First-principles data

crystal, space group, system, method, remark, surface formation energy [J/m2]
Re3Co, P63/mmc, "(10-10) surface, 4.6 Å film", r²SCAN+rVV10, -, 3.82
TiSiGe, F222, "(110) surface, 8.4 Å film", MACE-MPA-0 (machine-learned potential), -, 1.93
TiPtSi2, Pmn21, "(100) surface, 8.0 Å film", RPBE, doubtful: it includes the strain energy of another functional's geometry, 0.93
TiW2, C2/m, "(100) face, 7.8 Å film", PET-OMat-S (machine-learned potential), -, 2.78
Sb4Se3Te3, C2/m, "(010) surface, 8.3 Å film", DFT-PBEsol, -, 0.34
ordered Zr0.5Ti0.5N, P4/mmm, "(110) face, 11.0 Å film", DFT-PBE, doubtful: it includes the strain energy of another functional's geometry, 1.16
ordered Sn0.5Ge0.5O2, Cmmm, "(010) face, 13.1 Å film", DFT-PBE, doubtful: it includes the strain energy of another functional's geometry, 0.90
rock-salt scandium antimonide, -, "(001) face, 11.8 Å film", RPBE, doubtful: it includes the strain energy of another functional's geometry, 0.39
magnesium silicon arsenide, P3m1, "(11-20) face, 10.1 Å film", PET-OMat-S (machine-learned potential), -, 0.25
cubic zirconium nitride, -, "(001) face, 6.9 Å film", PET-OMat-S (machine-learned potential), -, 1.15
Ti3CN2, P-3m1, "(10-10) face, 7.9 Å film", optB88-vdW, doubtful: it includes the strain energy of another functional's geometry, 3.29
NiPt, R-3m, "(11-20) surface, 4.0 Å film", DFT-PBEsol, -, 2.43